{"formula": "ZnTe", "sg": "F-43m", "case": "N on Te's site next to interstitial H, charge 0, C3v symmetry, local vibrational mode: the 4th highest of 5", "xc": "r2SCAN", "kinetic energy distribution (KED) fraction for the N atom in the defect": 0.78, "kinetic energy distribution (KED) fraction for the H atom in the defect": 0.05, "maximum kinetic energy distribution (KED) fraction among the 3 zinc atoms 2.00 Å from the defect's nitrogen": 0.05, "2nd highest kinetic energy distribution (KED) fraction among the 3 zinc atoms 2.00 Å from the defect's nitrogen": 0.05, "3rd largest fractional contribution to the mode kinetic energy among the 3 Zn neighbors 2.00 Å away from the N of the defect": 0.05, "displacement angle θ relative to ⟨111⟩ (defect N) [deg]": 0}
{"formula": "aqueous cleavage of the P-O bond of PO(OH)2-OPO(OH)2 (a cluster model of phosphosilicate glass) by HF with H3O⁺", "case": "with 3 extra water molecules treated explicitly, 1 mol L⁻¹ preassembled etchant, via an associative pathway", "xc": "r2SCAN-D4/SMD//B3LYP-D4", "remark": "this method missed its lab check; in ωB97M-V/SMD it lies below a neighboring minimum, so is no barrier from that side", "Gibbs energy ΔG of transition state 2 (transfer of hydrogen) relative to the infinitely separated reactants at 25 °C [kJ/mol]": 32.6}
{"formula": "single Ir atom on free-standing ML 1H-MoSe2 with a pair of nearest-neighbour vacant Se columns", "xc": "r2SCAN+rVV10", "remark": "not checked against measurements; leaving the opening costs more", "through-plane migration barrier across the sheet from the landing site [eV]": 0.58}
{"formula": "the reaction 3 Ir(acac)(CO)2(g) + 10 SiH3Cl(g) → Ir3Si5(s) + 3 CH3C(O)CHCCH2(g) + 5 SiCl2(g) + 3/2 CO2(g) + 9/2 CO(g) + 15 H2(g) + 3/2 H2O(g)", "case": "acac: acetylacetonate", "xc": "RPBE//rev-vdW-DF2", "remark": "this method missed its lab check, putting depositions too far uphill", "ΔE_rxn (electronic) [eV]": 9.00, "thermodynamic driving force as ΔG of reaction at 200 °C, each gas at 1 bar [eV]": -3.33, "thermodynamic driving force as ΔG of reaction at 300 °C, each gas at 1 bar [eV]": -5.61, "thermodynamic driving force as ΔG of reaction at 400 °C, each gas at 1 bar [eV]": -7.91}
{"formula": "a-InGaO (In:Ga = 3:1)", "case": "In atom (neighbours O at 2.11, 2.13, 2.14, 2.18, 2.22 and 2.28 Å; nearest metal In at 3.16 Å; 2.71 Å from the defect) at interstitial H (charge +1; as a hydroxyl; nearest metals In at 2.4 Å, Ga at 2.7 Å, In at 2.7 Å, In at 2.8 Å and In at 2.9 Å)", "xc": "LAK on r2SCAN geometries", "remark": "such values missed their lab check, which had only other elements; a learned potential made the glass", "¹¹⁵In nuclear quadrupole coupling constant (C_Q) [MHz]": 182, "EFG asymmetry parameter η": 0.70}
{"formula": "H-terminated 4H-SiC(0001)", "case": "reaction H* → H(g) (desorption of a radical) at a surface Si atom, in-plane supercell area 0.98 nm²", "xc": "rev-vdW-DF2//r2SCAN+rVV10", "remark": "not checked against measurements", "desorption energy (E_des) [eV]": 3.99}
{"formula": "corundum (alumina)", "case": "V_Al, charge -2, spin 1/2, about C1 symmetry, nucleus: O with 4 Al at 1.86 to 2.04 Å, 2.5 Å from the atom with the most spin", "xc": "r2SCAN on HSE06 geometries", "Voronoi spin population of the atom [electrons]": 0.123}
{"formula": "N dopant at the O site of amorphous In-Zn-O with cation ratio In:Zn = 1:2", "case": "oxygen position formerly bound to four indium atoms at 2.11, 2.13, 2.26 and 2.32 Å, Fermi level at the bottom of the conduction band, relative to half a molecule each of N2 and O2", "xc": "HSE06 (relaxed in HSE06)", "remark": "a learned potential made the glass; not checked against measurements, and a related check on crystals missed; one site in one model", "formation energy at charge 0 [eV]": 4.95, "formation energy at charge -1 [eV]": 3.73}
{"formula": "Si-doped m-ZrO2 (P21/c), 6.25 cat% Si", "case": "polar-phase (001) in-plane lattice, ε∥ = +1%, this phase in its lowest-energy epitaxial orientation, single quasirandom Zr30Si2O64 supercell", "xc": "r2SCAN+rVV10", "remark": "not checked against measurements", "mean static dielectric constant at fixed strain": 18.6, "clamped static ε⊥ with the long axis and the twofold axis in-plane": 21.0, "average high-frequency dielectric constant ε∞": 4.75, "smallest principal value of εr^S (static)": 16.0, "intermediate principal low-frequency dielectric constant at constant strain, ionic plus electronic": 18.7, "maximum principal static dielectric constant, strain-clamped": 21.1}
{"formula": "gaseous Ir(OMe)2", "case": "name: dimethoxoiridium", "xc": "B2GP-PLYP-D3(BJ)//ωB97X-D3(BJ)", "remark": "a ground state's spin is unsure", "relative electronic energy of the quartet state (doublet = 0) [eV]": 0.30}
{"formula": "polar orthorhombic (Pca21) HfO2 with Sc on 6.25% of the cation sites and W on 3.12% of the cation sites", "case": "zero stress, one Hf29Sc2WO64 special quasirandom structure (SQS)", "xc": "HSE06", "remark": "not checked against measurements", "average high-frequency dielectric constant ε∞": 4.47}
{"formula": "the reaction SiH(CH3)2* → Si(CH3)2* + H* on Ir(111)", "xc": "RPBE//rev-vdW-DF2", "remark": "not checked against measurements", "ΔE of reaction with adsorbates at infinite separation [eV]": -1.03}